Simulation summary

crystal & space group & case & theory & remark & surface energy γ [J/m2] \\
\hline
CoAl$_6$Ge$_2$(10-10) slab & P-62m, #189 & 11.5 Å thick layer & r2SCAN+rVV10 & doubtful: it includes the strain energy of another functional's geometry & 0.95 \\
Sr2CoOsO6 & I4/m & (100) surface, 11.0 Å film & PBEsol & doubtful & 1.13 \\
TiV$_2$C$_2$(11-20) slab & R-3m, #166 & 8.8 Å thick layer & HSE06 & doubtful: it includes the strain energy of another functional's geometry & 3.59 \\
scandium monoselenide (ScSe) & P-6m2, #187 & (11-20) surface plane, 9.0 Å thick layer & rMS-RPBEl & doubtful: it includes the strain energy of another functional's geometry & 0.69 \\
SrRhZn(1 0 0) slab & P4/nmm, #129 & 4.5 Å thick layer & HSE03 & doubtful: it includes the strain energy of another functional's geometry & 0.83 \\
CrCo4 & I4/m & (110) surface, 3.9 Å film & PBEsol & doubtful & 3.33 \\
Pd7Ag6 & R-3m & (10-11) surface, 8.8 Å film & HSE06 & doubtful: it includes the strain energy of another functional's geometry & 1.01 \\
Sc$_5$Se$_4$S(0 1 0) slab & Immm, #71 & 5.3 Å thick layer & PET-MAD-S 1.6 (machine-learned potential) & - & 0.39 \\
Zr$_2$TiNbN$_4$(11-20) slab & P-6m2, #187 & 6.1 Å thick layer & BEEF-vdW & doubtful: it includes the strain energy of another functional's geometry & 2.34 \\
BaCaAu2As2 & P-3m1 & (11-20) surface, 6.7 Å film & PBEsol & - & 0.86 \\
Ba$_4$Rh$_2$AuZn(11-20) slab & P-6m2, #187 & 9.0 Å thick layer & PET-OMat-S (machine-learned potential) & - & 0.38 \\
Zr$_3$TiVN$_5$(0 1 0) slab & Imm2, #44 & 8.9 Å thick layer & r2SCAN & not the ground state & 1.49 \\
Cd$_2$HgS$_3$(0 1 0) slab & Cmc2$_1$, #36 & 3.6 Å thick layer & SevenNet-0+D3(BJ) (machine-learned potential) & - & 0.36 \\
YCu4Al2 & I4/mmm & (101) surface, 7.9 Å film & WC & doubtful: it includes the strain energy of another functional's geometry & 1.62 \\
Ca5PdAg4 & P4/mmm & (101) surface, 7.1 Å film & HISS & doubtful: it includes the strain energy of another functional's geometry & 0.67 \\
Cd$_4$HgSeTe$_4$(0 1 0) slab & Cm, #8 & 4.5 Å thick layer & MACE-MPA-0 (machine-learned potential) & - & 0.13 \\